First-principles data

Ti-Ru compound TiRu, (110) surface slab, slab thickness of about 9 Å / r2SCAN+rVV10 / electronic DOS in a window of about ±0.2 eV centered on the Fermi energy: 0.607 states/eV per atom
Hf-Co-In compound HfCoIn5 (P4/mmm), neutral Vac_Co, relative to the pure elements, supercell of 28 atoms / GGA-PBEsol / defect formation energy: 0.3 eV
Th-Pt-In compound ThPtIn (P-62m), (10-10) slab, thickness t = 6.5 Å / N12 / vacuum work function: 2.8 eV
rubidium terbium sulfide (RbTbS2) (R-3m), neutral Vac_Rb, 28-atom supercell / GGA-PBEsol / average outward displacement of the defect's nearest neighbors: 0.048 Å / largest displacement of a host atom: 0.117 Å